DFT results

1. Pd-for-Ru substitution in amorphous Ru72B28, mean of the per-site values: RPBE on r2SCAN geometries (remark: not checked against measurements; a learned potential made the glass; sites were chosen for an easy hop of the host's atom) barrier to hop into a neighbouring Ru vacancy 0.51 eV
2. Bi-for-Ru substitution in amorphous Ru80P20, mean of the per-site values: RPBE on r2SCAN geometries (remark: not checked against measurements; a learned potential made the glass; some hops end in hardly any well; only 2 sites gave a value; sites were chosen for an easy hop of the host's atom) barrier to hop into a neighbouring Ru vacancy 0.47 eV